[r2SCAN] Ba4PoI4 (001) surface in C2/m, monoclinic, 10.4 Å thick: DOS near E_F (about ±0.2 eV) = 0.435 states/eV per atom
[r2SCAN] Y6N5F, (010)-cut slab, thickness ≈ 10 Å, indexed as {110} in the underlying cubic cell: DOS near E_F (about ±0.2 eV) = 0.196 states/eV per atom
[LDA] LaCrOSe2 (010) surface in C2/m, monoclinic, 7.7 Å thick: DOS near E_F (about ±0.2 eV) = 0.157 states/eV per atom, spin polarization near the Fermi level = 99.96 %, largest local magnetic moment (spin contribution) = 3.776 μB
[r2SCAN] NbW4Mo (010) surface in Amm2, orthorhombic, 9.5 Å thick (remark: doubtful: the cells may differ in a second way, such as a distortion that only some of them made, so their differences needn't come from the stated change): DOS near E_F (about ±0.2 eV) = 0.792 states/eV per atom
[PBEsol] ordered YAs0.2Sb0.8 in I4/mmm, tetragonal: DOS near E_F (about ±0.2 eV) = 0.146 states/eV per atom, Voigt–Reuss–Hill shear modulus = 39.86 GPa, VRH-averaged elastic modulus E = 99.98 GPa, elastic stiffness c11 = 117.5 GPa, elastic stiffness c12 = 66.65 GPa, elastic stiffness c13 = 18.20 GPa
[PBEsol] Fe4Pt3Pd2 (001) surface in C2/m, monoclinic, 23.0 Å thick: DOS near E_F (about ±0.2 eV) = 0.839 states/eV per atom, spin polarization near the Fermi level = -56.50 %, largest local magnetic moment (spin contribution) = 3.175 μB
[optB86b-vdW] hexagonal zirconium(II) oxide: DOS near E_F (about ±0.2 eV) = 0.043 states/eV per atom
[HSE06] SrMg2InSn (100) surface in I4mm, tetragonal, 11.7 Å thick: DOS near E_F (about ±0.2 eV) = 0.241 states/eV per atom
[PBEsol] Zr3Rh2NiGa3 (10-10) surface in P-62m, hexagonal, 18.5 Å thick: DOS near E_F (about ±0.2 eV) = 0.641 states/eV per atom
[r2SCAN] Mg4Au2Sn in R-3m, rhombohedral: DOS near E_F (about ±0.2 eV) = 0.312 states/eV per atom
[OFR2] Au2Cu, (001)-cut slab, t ≈ 11 Å, outermost Au atoms replaced with Ag (remark: doubtful): DOS near E_F (about ±0.2 eV) = 0.285 states/eV per atom
[HSE06] SrLaCu2Sb2 (11-20) surface in P-3m1, trigonal, 6.6 Å thick: DOS near E_F (about ±0.2 eV) = 0.387 states/eV per atom
[HSE06] NbRh in P21/m, (110) surface, 9.5 Å film: DOS near E_F (about ±0.2 eV) = 0.690 states/eV per atom
[PBEsol] Zr4InGeN2 (11-20) surface in P-6m2, hexagonal, 4.9 Å thick: DOS near E_F (about ±0.2 eV) = 0.690 states/eV per atom
[PBEsol] Ba2GaSe (001) surface in Cmcm, orthorhombic, 9.0 Å thick: DOS near E_F (about ±0.2 eV) = 0.552 states/eV per atom
[optB88-vdW] HfZr2NbN4 in R-3m, rhombohedral: DOS near E_F (about ±0.2 eV) = 0.355 states/eV per atom